Simulation summary

formula  space group  theory  result
cubic double perovskite Ba<sub>2</sub>BiSbO<sub>6</sub>  -  DFT (PBE)  bulk modulus 119 GPa
Ga1 N2 Sc1  P-4m2, no. 115  DFT (PBEsol)  average volume per atom 12.8 Å^3/atom